Calculated properties

| Crystal | Space group | Theory | Result |
|---|---|---|---|
| SnCr$_{2}$MgSe$_{6}$ | R3 | r2SCAN meta-GGA | avg. on-site spring constant k of Mg 77 N/m; avg. on-site spring constant k of Cr 137 N/m; avg. on-site spring constant k of Sn 141 N/m; avg. on-site spring constant k of Se 115 N/m |
| CuFeP2O7 | P1 | r2SCAN+U | Cu phonon band center 149 1/cm; Fe phonon band center 211 1/cm; P phonon band center 629 1/cm; O phonon band center 504 1/cm |